r²SCAN predicts that CaAuGa5 in P4/mmm, #123 has a product of resistivity and electron mean free path along the least favourable axis of 15.5 ×10⁻¹⁶ Ω m².
r²SCAN gives Y2Zn5Ga in Cmcm, #63 a product of resistivity and electron mean free path along the least favourable axis of 31.9 ×10⁻¹⁶ Ω m².
r²SCAN predicts that Zr5GaSn3 in P6_3/mcm, #193 has a product of resistivity and electron mean free path along the least favourable axis of 34.5 ×10⁻¹⁶ Ω m².
r²SCAN predicts that Zr2Ir5Si3 in Cmc2_1, #36 has a product of resistivity and electron mean free path along the least favourable axis of 73.1 ×10⁻¹⁶ Ω m².